{"formula": "Al6C3TeS2", "sg": "C2", "xc": "DFT (r2SCAN)", "remark": "doubtful: the gap is so narrow that the bands may be inverted", "mean electron effective mass [m_e]": 0.24}
{"formula": "CsCd2BO3Cl2", "sg": "R32, No. 155", "xc": "DFT (LDA)", "mean electron effective mass [m_e]": 0.50}
{"formula": "Ga4PAs2Sb", "sg": "I-4", "xc": "DFT (r2SCAN)", "mean electron effective mass [m_e]": 0.06}
{"formula": "Cs2ThAu2Se4", "sg": "C2/m, No. 12", "xc": "MGGAC", "mean electron effective mass [m_e]": 0.79}
{"formula": "Cu2ZrS3", "sg": "C2/m, No. 12", "xc": "DFT-PBEsol", "mean electron effective mass [m_e]": 0.79}
{"formula": "Cs2LiIrBr6", "sg": "P-3m1", "xc": "hybrid DFT (HSE06)", "mean electron effective mass [m_e]": 1.11}
{"formula": "SrCa2TeSe2", "sg": "Cm, No. 8", "xc": "GLLB-SC", "remark": "doubtful", "mean electron effective mass [m_e]": 0.39}
{"formula": "BiYF6", "sg": "Fm-3m", "xc": "r²SCAN+D3(BJ)-ATM", "mean electron effective mass [m_e]": 0.97}